First-principles data

| formula | symmetry | system | functional | remark | result |
|---|---|---|---|---|---|
| BaMnPtO6(11-20) surface | P312 | 5.1 Å slab | LDA+U | - | largest atomic spin magnetic moment 1.968 Bohr magnetons |
| KOsF6 | R-3m | - | DFT (r2SCAN) | - | largest atomic spin magnetic moment 2.283 Bohr magnetons; median optical transition energy 9.258 eV |
| UAs(110) surface | Pm-3m | 14.6 Å slab | DFT-PBEsol | doubtful: the result may have an error that comes from the set-up or the analysis | largest atomic spin magnetic moment 2.250 Bohr magnetons |
| fluorite PuO2 | - | - | TM | - | largest atomic spin magnetic moment 4.163 Bohr magnetons |
| PdCuBr6 | C2/m | two-dimensional (2D) nanosheet, layer count 1 | r2SCAN+D3(BJ) | - | largest atomic spin magnetic moment 0.500 Bohr magnetons |
| MnPt4Ni5(101) surface | P4/m | 9.2 Å slab | DFT-PBEsol | doubtful: the result may have an error that comes from the set-up or the analysis | largest atomic spin magnetic moment 3.449 Bohr magnetons |
| VOF3 | - | Va_{O}[0] in a sheet, 40-atom simulation cell | DFT (r2SCAN) | doubtful: two programs disagree under PBEsol | largest atomic spin magnetic moment 1.305 Bohr magnetons |
| β-Lu2Si2O7 | - | Hf_{Lu}, substitution level 1/6 | hybrid DFT (HSE06) | doubtful: differences from other cells or methods may come from unequal k-meshes, smearings or other settings | largest atomic spin magnetic moment 0.356 Bohr magnetons |
| V5MnFe4(101) surface | P4/mmm | 11.1 Å slab | DFT-PBEsol | doubtful | largest atomic spin magnetic moment 1.199 Bohr magnetons |
| Sr2CuSi2O7 | P-421m | - | r2SCAN0 | - | largest atomic spin magnetic moment 0.825 Bohr magnetons |
| BaPbUCoO6 | F-43m | - | PBEsol+U | - | largest atomic spin magnetic moment 2.613 Bohr magnetons |
| GaAl3As4 | P3m1 | v_{As}[0] (site 4 of 8), 64-atom simulation cell | r2SCAN+D3(BJ)-ATM | - | largest atomic spin magnetic moment 0.093 Bohr magnetons |
| A-type Y2O3 | P-3m1 | N substituting for O (6-fold site), 1 in 18 | HISS | doubtful: differences from other cells or methods may come from unequal k-meshes, smearings or other settings | largest atomic spin magnetic moment 0.844 Bohr magnetons |
| wolframite-type NiMoO4 | P2/c | Ta substituting for Mo, 1 in 4 | Hartree-Fock | - | largest atomic spin magnetic moment 1.871 Bohr magnetons |
| Sc2TiInO | P4/mmm | - | HISS | - | largest atomic spin magnetic moment 1.158 Bohr magnetons |
| KCrO2 | C2/m | Sn_{Cr}, substitution level 1/8 | LAK | - | largest atomic spin magnetic moment 2.877 Bohr magnetons |